DFT results

| Crystal | Space group | Case | Theory | Result | lab value |
|---|---|---|---|---|---|
| HgCd3S3Se | R3m | - | SCAN | computed E_g^dir 0.524 eV | - |
| Na2HPS4 | P1, no. 1 | - | sX-LDA | computed E_g^dir 3.038 eV | - |
| B4 magnesium selenide | - | +2.25% strain along [1-100], no Poisson relaxation | hybrid DFT (HSE06) | computed E_g^dir 3.491 eV; strain energy per atom 3.155 meV/atom; uniaxial stress (+ tensile, − compressive) 1.641 GPa | unstrained MgSe (zincblende, F-43m): band gap = 4.0 eV |
| LaYO3 | P21/m | - | B3LYP | computed E_g^dir 4.670 eV | - |
| BaMg2As2 | I4/mmm, no. 139 | - | r²SCAN0 | computed E_g^dir 2.610 eV | - |
| LaOF (lanthanum oxyfluoride) | P4/nmm, no. 129 | - | DFT (PBEsol) | computed E_g^dir 2.244 eV | - |
| La3LuO6 | P3m1, no. 156 | at a pressure of 10 GPa | hybrid DFT (HSE06) | computed E_g^dir 5.455 eV | - |
| BeAg2PbSe4 | I-4, no. 82 | constrained to the BeAg2GeSe4 lattice | HISS+SOC | computed E_g^dir 1.281 eV | - |
| Li2SnN2 | P-3m1, no. 164 | - | hybrid DFT (HSE06) | computed E_g^dir 3.453 eV | - |
| Cs3RbSe2 | P-4m2, no. 115 | at a pressure of 0.5 GPa | HSEsol | computed E_g^dir 2.607 eV | - |
| Al8PAs6Sb | R3m, no. 160 | - | hybrid DFT (HSE06) | computed E_g^dir 1.537 eV | - |
| KAgF6 | R-3m | - | DD-RSH-CAM | computed E_g^dir 6.422 eV | - |
| CdZn4O5 | R3m, no. 160 | biaxial ε_∥ = +2%, (0001) plane | r²SCAN+rVV10 | computed E_g^dir 0.579 eV | - |
| β-lead dioxide | - | biaxial ε_∥ = +0.5%, (110) plane | hybrid DFT (HSE06) | computed E_g^dir 0.399 eV; strain energy per atom 0.894 meV/atom; mean in-plane stress (negative in compression) 2.042 GPa | - |
| LaAgCdSb2 | P3m1, no. 156 | at a pressure of 1 GPa | DD-RSH-CAM | computed E_g^dir 0.878 eV | - |
| wurtzite zinc selenide | - | biaxial ε_∥ = +2%, (11-20) plane | hybrid DFT (HSE06) | computed E_g^dir 2.208 eV | unstrained ZnSe (wurtzite, P63mc): band gap = 2.8 eV (300 K, direct) |